Calculated properties

Ga2RuNiSc2 in #51, 1 + 1 superlattice
functional: DFT-r2SCAN
formation energy: -0.64 eV per atom

Mn4ZrLa in #216, 1 + 1 superlattice
functional: SOGGA
magnetic moment: 1.11 μB per atom